First-principles data

At the PBEsol at r2SCAN's lattice level, the C–Ti complex (C<sub>Si</sub>–Ti<sub>Si</sub>) in 4H-SiC (polytype 4H, defect charge -1, local symmetry C1) shows an interatomic distance d_C–C from the defect C, averaged over 2 adjacent C atoms (single-k-point calculation, 96-site supercell) of 1.620 angstrom.
At the PBEsol at r2SCAN's lattice level, the Ge–C complex (Ge<sub>C</sub>–C<sub>i</sub>) in cubic diamond (C) (charge state -2, Cs symmetry) (remark: the defect has a further local mode, which wasn't calculated) shows a mean separation of the defect's carbon atom from 2 neighbouring carbon atoms of 1.355 angstrom.